First-principles data

At the r2SCAN level, the L12 Al₃Sc Σ5 (210)[001] symmetric tilt boundary with Mn replacing Al (number of solute atoms per unit GB area = 0.89 nm⁻²) (remark: not checked against measurements) shows an E_seg at the most stable site vs. the same site type in bulk Al₃Sc (negative if bound) of -0.58 eV.